First-principles data

Within DFT (r2SCAN), YAu3Zn2 (#59) is found to have an enthalpy of formation of -0.6 eV atom⁻¹.
Within DFT (r2SCAN), Cu2GaAlTe4 (#31) is found to have an enthalpy of formation of -0.4 eV atom⁻¹.
Within DFT (r2SCAN), Cu3Ta6WO19 (#176) is found to have an enthalpy of formation of -2.5 eV atom⁻¹.
ordered CoSe0.375S1.625 (#1) was studied in DFT (r2SCAN), where its enthalpy of formation equals -0.4 eV atom⁻¹.
Ca2CrTc2O12 (#4) was studied in DFT (r2SCAN), where its enthalpy of formation equals -2.1 eV atom⁻¹.
CsAgSiTe3 (#63) was studied in r2SCAN+rVV10, where its enthalpy of formation equals -0.4 eV atom⁻¹.
Sc4Si3 (I-43d) was studied in DFT (r2SCAN), where its enthalpy of formation equals -0.8 eV atom⁻¹.
Within DFT (PBEsol), VRe4B3 (I4/mcm) is found to have an enthalpy of formation of -0.3 eV atom⁻¹.
LiRh5In4 (#12) was studied in DFT (PBEsol), where its enthalpy of formation equals -0.4 eV atom⁻¹.
Within r2SCANh, BeGeN2 (#33) is found to have an enthalpy of formation of -0.8 eV atom⁻¹.
Ac2CoSi (#160) was studied in optB86b-vdW, where its enthalpy of formation equals -0.4 eV atom⁻¹.
Within r2SCAN+rVV10, Bi12MoSb11Te35S (#1) is found to have an enthalpy of formation of -0.2 eV atom⁻¹.
Within hybrid DFT (HSE06), NaAgGeF6 (#34) is found to have an enthalpy of formation of -2.4 eV atom⁻¹.
Within DFT (r2SCAN), Nb8AsS (#99) is found to have an enthalpy of formation of -0.4 eV atom⁻¹.
CuSi2P3 (Cc) was studied in DFT (r2SCAN), where its enthalpy of formation equals -0.3 eV atom⁻¹.
Within DFT (r2SCAN), ZrAl8C7 (#166) is found to have an enthalpy of formation of -0.3 eV atom⁻¹.